Simulation summary

HSE06 on r2SCAN geometries gives the nearest metal to an H on metal at an O vacancy holding one H (charge -1; with two electrons trapped on metals) in low-density amorphous structure of InGaZnO4 at 4.75 grams per cubic centimetre (remark: such values missed their lab check, which had only other elements; a learned potential made the glass; some sites may ionize in a larger cell; some sites aren't minima in HSE06; most sites are probably less stable than at charge +1) a ¹¹⁵In C_Q magnitude (mean of 4 In sites) of 251 MHz, a lowest absolute value of C_Q(¹¹⁵In) across 4 sites occupied by indium of 89 MHz, a maximum magnitude of the ¹¹⁵In quadrupolar coupling constant C_Q over 4 In sites of 436 MHz and a 1σ variation over 4 In sites in the unsigned ¹¹⁵In NMR quadrupolar coupling C_Q of 164 MHz.